Within optB88-vdW//rev-vdW-DF2, MoH2(cyclo[CCHCHCHCH])Cp adsorbed on Si-terminated tetragonal MoSi2(112) (remark: the same calculation in rev-vdW-DF2 missed its lab check) is found to have a formation energy (against Mo(s), CH4(g) and H2(g)) of 9.80 eV.
Within optB88-vdW//rev-vdW-DF2, SiH3 adsorbed on Rh(111) precovered with 1.3 acac per nm² (1.57 nm² cell, acac: acetylacetonate) (remark: the same calculation in rev-vdW-DF2 missed its lab check on clean surfaces; a bond is so stretched that an adsorbate may be little more than its pieces; an adsorbed state may be short-lived) is found to have a formation energy (against SiH4(g) and H2(g)) of -1.99 eV.
interstitial F in amorphous In-Ga oxide (In:Ga = 3:1) (at a site where it rests at charge -1 as a fluoride ion, with F bonded to Ga at 2.02 Å, In at 2.40 Å, In at 2.43 Å, Fermi level at the conduction band minimum, against ½F2) was studied in DD-PBE0 (remark: a learned potential made the glass; not checked against measurements; one site in one model), where its formation energy (charge -1) equals -2.78 eV.
Within r²SCAN+rVV10//rev-vdW-DF2, the Nb(N(CH₃)₂)2 adsorbate on the Si-terminated NbSi₂(101̄2) slab (remark: the same calculation in rev-vdW-DF2 missed its lab check) is found to have a formation energy (against Nb(s), CH4(g), NH3(g) and H2(g)) of 1.64 eV.
Al(C₂H₅)I(ads) on Al₃Ti(110) with Al termination was studied in r²SCAN+rVV10//rev-vdW-DF2 (remark: the same calculation in rev-vdW-DF2 missed its lab check), where its formation energy (against Al(s), CH4(g), HI(g) and H2(g)) equals -0.94 eV.
Within rev-vdW-DF2, W(CO)₃(ads) on W(110) (remark: this method missed its lab check) is found to have a formation energy (against W(s), CH4(g), H2O(g) and H2(g)) of 3.20 eV.
Mo(CO)₄(ads) on Mo₃Si(110) with Si termination was studied in rev-vdW-DF2 (remark: this method missed its lab check; some starts fell apart, so it may be short-lived), where its formation energy (against Mo(s), CH4(g), H2O(g) and H2(g)) equals 5.81 eV.
Within RPBE//rev-vdW-DF2, Al(CH3CH(CH2)CH3)(CH3CH(CH3)O) adsorbed on Al-terminated γ-TiAl(110) (remark: the same calculation in rev-vdW-DF2 missed its lab check) is found to have a formation energy (against Al(s), CH4(g), H2O(g) and H2(g)) of 4.23 eV.
interstitial H near the interface of SiO2 on Si(001) (model 3) (8.3 Å into the Si from interface 1, bonded to 2 Si at charge +1, bonded to 1 Si at charge -1, Fermi level at the VBM of Si, against H2 molecules) was studied in HISS (remark: one site in one model; not checked against measurements), where its formation energy (charge +1) equals 0.71 eV, its formation energy (charge 0) equals 1.84 eV and its formation energy (charge -1) equals 2.79 eV.
N/Ti-terminated TiN(100) with adsorbed Ti(NH)Br₂ was studied in r²SCAN+rVV10//rev-vdW-DF2 (remark: the same calculation in rev-vdW-DF2 missed its lab check), where its formation energy (against Ti(s), HBr(g), NH3(g) and H2(g)) equals -5.69 eV.
Al(C₂H₅)Cl(ads) on RuAl(100) with Al termination was studied in RPBE//rev-vdW-DF2 (remark: the same calculation in rev-vdW-DF2 missed its lab check), where its formation energy (against Al(s), CH4(g), HCl(g) and H2(g)) equals 0.22 eV.
Within RPBE//rev-vdW-DF2, CHC(C)C(CH₃)CO(ads) on Ru(101̄5) (remark: the same calculation in rev-vdW-DF2 missed its lab check) is found to have a formation energy (against CH4(g), H2O(g) and H2(g)) of 7.20 eV.